Calculated properties

## [Au(C$_{2}$H$_{7}$NO)(OH)](aq), linear, singlet, ligand bound by 1 amine N, protonated at alcohol O; ligand, in any protonation state: ethanolamine
ωB97M-V/SMD//B3LYP-D4 with no outer waters results
IAO partial charge of Au: 0.44 e
intrinsic atomic orbital charge on the ethanolamine ligand: 0.26 e
IAO charge on the hydroxide ligand: -0.70 e
intrinsic atomic orbital (IAO) charge of the most positive hydrogen: 0.411 e